crystal; case; theory; remark; smallest bonded Pt–Pt distance [Å]; largest bond length d(Pt–Pt) [Å]; surface–adsorbate Pt–Cl bond length [Å]
bare Pt(111); "surface Pt atom (bonded to 9 Pt, and to Cl of the adsorbate; level with the adsorbate-free surface's top heavy atom; one of 3 alike) beside reacted Si2Cl6 (split into Cl3Si (on Pt), Cl2Si (on Pt) and Cl (on Pt)), coverage 0.94 per nm²"; r²SCAN+rVV10; other products may be lower; 2.69; 2.97; 2.46